First-principles data

According to r²SCAN, BaSrCa5Bi2SiO6 in Amm2 has a shear modulus of 35 GPa and a Young's modulus of 86 GPa.
At the GGA-PBEsol level, a (01-15)-oriented surface of CN4Zr5 in No. 166 shows a surface energy of 2.17 J/m2.
At the HSE level, CuGdKO6W in No. 11 shows a calculated band gap of 3.70 eV.
According to r²SCAN, a (112)-oriented surface of CuS16TlZn14 in No. 115 has a surface energy of 0.57 J/m2.
According to r²SCAN+rVV10, Cs2O2Pt in No. 139 has a largest atomic moment of 0.69 μB, a magnetisation of 0.00 T and a lead of parallel spins over the best other order of -3 meV per magnetic atom.
According to G0W0@r²SCAN, N2WZn in No. 160 (start: r²SCAN) has a least direct gap by G0W0 from r2SCAN of 2.23 eV and an excess of the least direct gap over the band gap by G0W0 from r2SCAN of 1.77 eV.
According to HSE, O8PbSr7 in No. 225 has a calculated band gap with spin-orbit coupling of 3.65 eV, a density of 5.73 g/cm³ and an energy above competing phases of 22 meV/atom.
At the r²SCAN with independent particles and HSE06's gap, at 589 nm level, CuGa2O6P in No. 15 (gap: HSE06, wavelength: 589, thickness: 500) shows a refractive index at 589 nm, if that lies below the direct gap of 1.55 and a birefringence at 589 nm, if that lies below the direct gap of 0.113.